Calculated properties

We ran r²SCAN on strontium magnesium platinum silicide (SrMgPt₂Si₂) (#164) and found that its states at Fermi level with spin-orbit coupling is 0.37 per eV per atom. We ran r²SCAN on intermetallic BaAu₂ZnAl (#119) and found that its states at Fermi level with spin-orbit coupling is 0.45 per eV per atom. We ran r²SCAN on intermetallic CaPt₄Ag (#216) and found that its states at Fermi level with spin-orbit coupling is 0.46 per eV per atom. When intermetallic Mg₃Au₄Zn₄ (#71) is calculated with r²SCAN, the states at Fermi level with spin-orbit coupling is 0.31 per eV per atom. When barium gold oxide (Ba₈Au₂O) (#12) is calculated with r2SCAN+rVV10, the states at Fermi level with spin-orbit coupling is 0.67 per eV per atom. We ran r²SCAN on intermetallic Zr₂NbPt (#123) and found that its states at Fermi level with spin-orbit coupling is 0.76 per eV per atom and its cohesive energy with spin-orbit coupling is 6.22 eV/atom. We ran r²SCAN on lanthanum rhodium platinum arsenide (La₂Rh₃PtAs₄) (#115) and found that its states at Fermi level with spin-orbit coupling is 0.55 per eV per atom. When intermetallic TaPd₁₂In₃ (#123) is calculated with r²SCAN, the states at Fermi level with spin-orbit coupling is 0.34 per eV per atom. We ran r²SCAN on MgAuZn2 (Pmmn) and found that its states at Fermi level with spin-orbit coupling is 0.20 per eV per atom. When zirconium tin carbide (Zr₄SnC₃) (#194) is calculated with r²SCAN, the states at Fermi level with spin-orbit coupling is 0.29 per eV per atom. When titanium niobium gold carbide (Ti₂NbAuC) (#123) is calculated with r²SCAN, the states at Fermi level with spin-orbit coupling is 0.77 per eV per atom. We ran r²SCAN on Zr₃RhPt₂In₂Al (#38) and found that its states at Fermi level with spin-orbit coupling is 0.35 per eV per atom. When lanthanum tin germanide (La₅Sn₂Ge₂) (#64) is calculated with r²SCAN, the states at Fermi level with spin-orbit coupling is 0.35 per eV per atom. When intermetallic Ta₆Mo₅Ir (#71) is calculated with r²SCAN, the states at Fermi level with spin-orbit coupling is 0.50 per eV per atom. When protactinium phosphide (PaP) (#225) is calculated with r²SCAN, the states at Fermi level with spin-orbit coupling is 0.96 per eV per atom. We ran r2SCAN+rVV10 on zirconium niobium telluride (Zr₂NbTe₄) (#12) and found that its states at Fermi level with spin-orbit coupling is 0.38 per eV per atom. We ran r²SCAN on Y3Ir2AgIn3 (P-62m) and found that its states at Fermi level with spin-orbit coupling is 0.66 per eV per atom. We ran r2SCAN+rVV10 on barium silver tin sulfide (BaAgSn₂S₆) (#15) and found that its states at Fermi level with spin-orbit coupling is 0.32 per eV per atom. When Ta₃MoSeS₇ (#160) is calculated with r2SCAN+rVV10, the states at Fermi level with spin-orbit coupling is 0.49 per eV per atom. We ran r²SCAN on yttrium iridium hydride (YIrH₅) (#71) and found that its states at Fermi level with spin-orbit coupling is 0.06 per eV per atom and its cohesive energy with spin-orbit coupling is 3.71 eV/atom. We ran r²SCAN on La3Rh4Sn4 (I-43m) and found that its states at Fermi level with spin-orbit coupling is 0.45 per eV per atom. When intermetallic MoNi₁₄Pt (#38) is calculated with r²SCAN, the states at Fermi level with spin-orbit coupling is 1.06 per eV per atom. When Sr2Pt6BSb (R-3m) is calculated with r²SCAN, the states at Fermi level with spin-orbit coupling is 0.27 per eV per atom. When hafnium tin boride (Hf₂SnB) (#166) is calculated with r²SCAN, the states at Fermi level with spin-orbit coupling is 0.24 per eV per atom.